Calculated properties

Crystal	System	Functional	Remark	Stable charge with the Fermi level at the VBM of amorphous InGaZnO4 [e]	Stable charge with the Fermi level at the CBM of amorphous InGaZnO4 [e]
B_Si near the interface of an a-SiO₂ layer on a-InGaZnO₄ (model #2)	within non-crystalline SiO₂, 3.0 Å from interface no. 1	TASK	one site in one model; shallow levels aren't counted; includes a wider rearrangement of the stack	0.00	-1
V_O–Cl complex near the a-Al₂O₃/a-InGaZnO₄ interface	within non-crystalline InGaZnO₄, 6.4 Å from interface no. 1	HSE06 hybrid DFT	one site in one model; shallow levels aren't counted; includes a wider rearrangement of the stack	3	1